At the HSE06 level, orthorhombic intermetallic W2Co3Al in #65 shows a DOS near E_F (about ±0.2 eV) of 0.352 states/eV per atom.
At the PBEsol level, tetragonal In2B2P3As in #115 shows a DOS near E_F (about ±0.2 eV) of 0.152 states/eV per atom, a Hill-averaged shear modulus G_H of 27.52 GPa, an E_Hill of 75.35 GPa, a C11 of 127.4 GPa, a C12 of 83.63 GPa and a C13 of 67.92 GPa.
According to HSE06, cubic intermetallic ZrRuNiZn in #216 has a DOS near E_F (about ±0.2 eV) of 0.139 states/eV per atom, a Hill-averaged shear modulus G_H of 72.18 GPa, an E_Hill of 190.4 GPa, a C11 of 253.1 GPa, a C12 of 136.0 GPa and a C44 of 83.03 GPa.
At the r2SCAN level, rhombohedral PdGe (palladium monogermanide) in #166 shows a DOS near E_F (about ±0.2 eV) of 0.396 states/eV per atom, an average Fermi velocity of 9.263 10⁵ m/s, a directionally averaged bare plasma frequency of 7.467 eV, an intraband plasma frequency ω_p (E ∥ ab) of 7.686 eV, a Drude plasma frequency for light polarized along c of 7.009 eV and a bulk resistivity × MFP, directional mean of 8.865 10⁻¹⁶ Ω m².
At the optB86b-vdW level, orthorhombic intermetallic NbW3 in #71 (at a pressure of 4 GPa) shows a DOS near E_F (about ±0.2 eV) of 0.392 states/eV per atom and an average Fermi velocity of 7.873 10⁵ m/s.
At the HSE06 level, Sn2C in I-4m2 shows a DOS near E_F (about ±0.2 eV) of 0.271 states/eV per atom.
At the PBEsol level, hexagonal titanium telluride (Ti2Te) in #194 (with the lattice vectors of Pt2Te) shows a DOS near E_F (about ±0.2 eV) of 1.276 states/eV per atom, a spin polarization near the Fermi level of 0.08 % and a maximum atom-resolved spin moment of 0.590 μB.
According to PBEsol, trigonal tantalum cobalt arsenide (TaCo2As2) in #164 (with the lattice vectors of TaCo2P2) has a DOS near E_F (about ±0.2 eV) of 0.504 states/eV per atom.